Simulation summary

- RbWAs2F (No. 123): DFT-PBE atomic volume 22 Å³ per atom
- Ni8Ge3Si5 (No. 8), -1.6% axial strain in the [010] direction: DFT-PBEsol atomic volume 12 Å³ per atom
- TlCu4Se3 (No. 123), -1% axial strain in the [001] direction: DFT-PBEsol atomic volume 19 Å³ per atom
- Cd4SSe2Te (No. 6), -1% (001) biaxial strain: Stillinger-Weber (force field) atomic volume 28 Å³ per atom